Simulation summary

Q: What does PBE+D3(BJ) give for Au2CdGeO4 in P-3m1?
A: The formation enthalpy is -0.45 eV atom⁻¹.

Task: estimate the LDA result for Nb2CGe in P63/mmc (on the lattice of Nb2CSn).
Answer: density of states within about 0.2 eV of the Fermi energy 0.477 states/eV per atom

Task: estimate the PBE+rVV10L result for MoVS2Se2 in P-6m2 (-0.75% biaxial strain in the (0001) plane).
Answer: magnetic moment 0.11 μ_B/atom

Task: estimate the PBE result for ScCdInO4 in R3m (-1% biaxial strain in the (11-20) plane).
Answer: atomic volume 14.2 Å^3/atom

Q: What does LAK give for Ti3Nb2N5 in R-3m (+3.6% shear strain between [11-20] and [0001])?
A: The density of states within about 0.2 eV of the Fermi energy is 0.423 states/eV per atom, the strain energy per atom is 8.566 meV per atom and the shear stress is 7.445 GPa.

Q: What does PBEsol give for a sheet of GaSe (+1% biaxial strain in its plane)?
A: The average nearest-neighbour interatomic distance is 2.451 angstrom, the separation of the outermost nuclei along the surface normal is 4.753 angstrom, the shortest Ga–neighbor distance in the first coordination shell is 2.433 angstrom and the longest center-to-vertex distance in the Ga coordination polyhedron is 2.470 angstrom.

Task: estimate the GFN1-xTB (tight binding) result for Ti6VC2N5 in R3m.
Answer: atomic volume 9.0 Å^3/atom

Task: estimate the PET-MAD-S 1.6 (machine-learned potential) result for GaB3N3As in Pmm2 (remark: doubtful: it includes the strain energy of another functional's geometry).
Answer: formation enthalpy -0.24 eV atom⁻¹

Q: What does PBE give for HfSiO4 (hafnium silicate) in I-4m2?
A: The calculated Eg is 4.06 eV.
In experiments on HfSiO4 (amorphous), the band gap is 6.0 eV.

Task: estimate the PET-OMAD-S (machine-learned potential) result for MgGeN2 (magnesium germanium nitride) in P21/c (-1% biaxial strain in the (010) plane).
Answer: strain energy per atom 1.495 meV per atom and mean in-plane normal stress in the tension-positive convention -1.839 GPa

Task: estimate the PBE0@PBE result for Zn4Sn2SiGeN8 in P1 (-3% biaxial strain in the (001) plane, other dimensions held).
Answer: calculated Eg 3.41 eV

Task: estimate the MACE-MPA-0 (machine-learned potential) result for RuIr in P4/mmm (+1.5% shear strain between [001] and [110]).
Answer: strain energy per atom 2.937 meV per atom and shear stress 4.410 GPa

Task: estimate the AM05 result for LaTiO2S in P4/mmm (at 4 GPa).
Answer: calculated Eg 0.00 eV

Q: What does rev-vdW-DF2 give for NbReSSe3 in P3m1?
A: The density is 7.458 g/cm³, the average nearest-neighbour interatomic distance is 2.522 angstrom, the a-axis lattice constant is 3.378 angstrom, the c lattice constant is 12.35 angstrom and the average Re-site bond length (6 nearest neighbors) is 2.475 angstrom.

Q: What does AM05 give for CuZnSe2 in Pmc21 (remark: doubtful: it includes the strain energy of another functional's geometry)?
A: The formation enthalpy is -0.32 eV atom⁻¹.

Task: estimate the PBEsol result for Sc2AlBiO6 in R3.
Answer: calculated minimum direct band gap 2.723 eV